c-boron nitride(110), film thickness 9.0 Å; revTPSS (remark: doubtful: it includes the strain energy of another functional's geometry); surface energy: 2.9 J/m2